{"compound": "α-EuB3O6", "system": "V_B^{0} (4-fold site), 40-atom supercell", "method": "HSE03", "net spin moment of the cell [μB]": 21, "largest spin moment on one atom [μB]": 5.990}
{"compound": "ZnVO3", "space_group": "Cmcm", "system": "N substituting for O (4-fold site), 1 in 18", "method": "DFT-r2SCAN", "net spin moment of the cell [μB]": 5, "largest spin moment on one atom [μB]": 0.792}
{"compound": "monoclinic In6P3AsSb2", "space_group": "#6", "system": "As_In^{0} (site 4 of 6), 24-atom supercell", "method": "DFT-PBEsol", "net spin moment of the cell [μB]": 0.064, "largest spin moment on one atom [μB]": 0.008}
{"compound": "alpha-As2Te3", "space_group": "#12", "system": "Ta_As (6-fold site), 1 of 12 replaced", "method": "optB88-vdW", "remark": "doubtful: the moment doesn't fit the electron count, so bands are partly filled on this k-mesh", "net spin moment of the cell [μB]": 0.527, "largest spin moment on one atom [μB]": 0.231}
{"compound": "monoclinic Ga4Al3As6Sb", "space_group": "#8", "system": "As_Al^{0} (site 1 of 3), 56-atom supercell", "method": "mBEEF", "remark": "doubtful", "net spin moment of the cell [μB]": 0.188, "largest spin moment on one atom [μB]": 0.021}
{"compound": "monoclinic RbVOBr4", "space_group": "#5", "system": "Br_i^{0}, 28-atom supercell", "method": "rVV10", "net spin moment of the cell [μB]": 1}
{"compound": "LaYO3", "space_group": "P-6m2", "system": "As substituting for O, 1 in 18", "method": "DFT-r2SCAN", "net spin moment of the cell [μB]": 1, "largest spin moment on one atom [μB]": 0.510}
{"compound": "orthorhombic Cu2ZnSiS4", "space_group": "#31", "system": "Fe_Zn, 1 of 4 replaced", "method": "r2SCAN+rVV10", "net spin moment of the cell [μB]": 4, "largest spin moment on one atom [μB]": 3.283}
{"compound": "perovskite SrSnO3", "space_group": "#62", "system": "Cr_Sn, 1 of 8 replaced", "method": "DFT-r2SCAN", "net spin moment of the cell [μB]": 2, "largest spin moment on one atom [μB]": 1.803}
{"compound": "Na2SnBr4", "space_group": "Cmmm", "system": "neutral Br vacancy (4-fold site), 28-atom cell", "method": "r2SCAN+rVV10", "net spin moment of the cell [μB]": 1, "largest spin moment on one atom [μB]": 0.185}
{"compound": "orthorhombic Cd8S7Se", "space_group": "#25", "system": "Mn_Cd (site 2 of 6), 1 of 16 replaced", "method": "DFT-r2SCAN", "net spin moment of the cell [μB]": 5, "largest spin moment on one atom [μB]": 4.375}
{"compound": "monoclinic LaAuO3", "space_group": "#11", "system": "Co_Au, 1 of 6 replaced", "method": "DFT-r2SCAN", "net spin moment of the cell [μB]": 2, "largest spin moment on one atom [μB]": 1.732}